Simulation summary

* Zr13S24 (P-1), (113) surface, ending in Zr7S12 over Zr6S12: r2SCAN work function 4.59 eV
* Ti3O (P312), (10-10) surface, ending in Ti6O over Ti6O3: r2SCAN work function 3.15 eV